Calculated properties

Mo$_{5}$CoRh$_{6}$ (space group Immm) / r2SCAN meta-GGA / Co-site V$_{zz}$: 3.43 ×10²¹ V/m² / η$_{Q}$(Co): 0.86 / absolute value of eQV_zz/h at the cobalt nucleus: 34.8 MHz / highest zero-field quadrupole resonance frequency of the Co nuclei: 6.88 MHz
ScRhGe (space group Pnma) / r2SCAN meta-GGA / occupation n_4p per Ge atom: 3.1 / barycentre of the filled part of the Ge 4p band referenced to the Fermi energy: -3.40 eV
Sr2Ca6Ru (space group Fm-3m) / r2SCAN meta-GGA / volume dependence of the magnetic moment, ∂ln m/∂ln V: -0.31 / bulk modulus of elasticity: 16.0 GPa
La$_{5}$RhSe$_{4}$ (space group I4/mmm) / r2SCAN+rVV10 / L*: 56 / a* (CIELAB colour): 1 / b* value: -4 / chroma C*: 4
ZrNi6Ge6 (space group P6/mmm) / r2SCAN meta-GGA / reflectance (λ = 450 nm): 44 % / reflectance (λ = 550 nm): 53 % / reflectance (λ = 633 nm): 53 % / reflectance (λ = 650 nm): 53 %
BaRhIrGa2 (space group P4/nmm) / r2SCAN meta-GGA / Fermi-level DOS including spin-orbit effects: 0.39 per eV per atom
PdAu$_{3}$ (space group I4/mmm) / r2SCAN meta-GGA / occupation n_4d per Pd atom: 9.5 / barycentre of the filled part of the Pd 4d band referenced to the Fermi energy: -2.10 eV / occupation n_5d per Au atom: 9.8 / barycentre of the filled part of the Au 5d band referenced to the Fermi energy: -4.11 eV
Mg$_{5}$TaPt$_{6}$ (space group Cmmm) / r2SCAN meta-GGA / DOS(E$_{F}$): 0.32 per eV per atom
Gd$_{4}$Au$_{2}$O$_{9}$ (space group Pbcn) / r2SCAN shifted to the HSE06 gap / long-wavelength limit of the optical refractive index n$_{∞}$: 2.20 / high-frequency dielectric constant ε$_{∞}$: 4.84 / 589 nm refractive index: 2.27 / birefringence Δn at long wavelengths: 0.212 / birefringence value (Δn) at λ = 589 nm: 0.249 / Abbe number: 24
Ti$_{3}$TaRh$_{4}$ (space group Pmma) / r2SCAN meta-GGA / calculated E$_{g}$ (with SOC): 0.00 eV
copper germanate (CuGeO$_{3}$) (space group P$\bar{1}$) / r2SCAN+U / net spin moment: 0.00 Bohr magnetons per atom
KCdAu$_{3}$(CN)$_{6}$ (space group P312) / HSE06 hybrid DFT / calculated min. direct gap: 2.97 eV / calculated E$_{g}$ (with SOC): 2.67 eV / calculated SOC-corrected minimum direct gap: 2.67 eV